[r²SCAN+rVV10] Al₂Ba₃As₄ (space group Pnma): energy above hull = 0.0 meV/atom, cohesive energy = 4.12 eV/atom, density = 4.88 g/cm³; vs measured: Al2Ba3As4 (orthorhombic): density 4.909 g/cm³ (200 K, from X-ray cell)
[r²SCAN+rVV10] In₄Se₃S (space group Pmn2₁): energy above hull = 139 meV/atom, cohesive energy = 3.25 eV/atom, density = 4.73 g/cm³